1. Hf2GeSi3N8 (space group Pm): PBEsol (remark: doubtful: the cell and its end members may not have kept one structure) alloy formation enthalpy from the Pm parent compounds Ge3Si3N8 and Hf3Si3N8 -10.20 meV atom⁻¹
2. cubic Laves phase ZrFe2, Pt-for-Fe substitution, 1 in 16: BLYP electronic density of states near the Fermi level (within about 0.4 eV) 0.968 states/eV per atom, near-E_F spin polarization -20.31 %, cell spin magnetic moment 22.5 μ_B, largest atomic spin magnetic moment 1.729 μ_B
3. CuRh2Se4 (space group I4_1/amd), neutral native Se interstitial, 28-atom cell: r²SCAN electronic density of states near the Fermi level (within about 0.4 eV) 0.390 states/eV per atom
4. NbWSe2Te2 (space group P3m1), neutral Se vacancy (next to 3 Nb), 24-atom cell: rev-vdW-DF2 electronic density of states near the Fermi level (within about 0.4 eV) 0.304 states/eV per atom
5. InGaBi2 (space group P3m1): PET-OMAD-S (machine-learned potential) ΔE_f 0.1 eV/atom
6. La2Ru6InSi3 (space group Pmm2), Lu substituting for La (next to 2 In, 2 La, 12 Ru and 4 Si), 1 in 4: vdW-DF-C09 electronic density of states near the Fermi level (within about 0.4 eV) 0.854 states/eV per atom
7. FeNiB2 (space group Pmc2_1): r²SCAN (remark: doubtful) electronic density of states near the Fermi level (within about 0.2 eV) 0.172 states/eV per atom
8. CsCNO (space group Pnma), (001) surface, 11.2 Å film: HSE06@PBE E_vac − E_VBM 6.6 eV
9. Zn5Se4Te (space group I-4m2), (100) surface, 4.1 Å film: LDA (remark: doubtful: it includes the strain energy of another functional's geometry) E_surf 0.5 J/m²
10. Na4SnO4 (space group P-1), neutral Cu in an interstitial position, 36-atom cell, from the pure elements: RPBE (remark: doubtful: it includes the strain energy of another functional's geometry) defect formation enthalpy ΔH_f 3.3 eV
11. In3P2As (space group I4/mmm): PBEsol B_0 81 GPa
12. WC-type NbN (space group P-6m2), (11-20) surface, 8.8 Å film: r²SCAN work function φ 4.1 eV [experiment: NbN (phase not stated): work function 3.92 eV]